zircon-type PuSiO4: theory against experiment

### Density
| source | value | notes |
|---|---|---|
| r2SCAN | 7.39 g/cm³ | calculated |
| measured | 7.366 g/cm³ | α, tetragonal |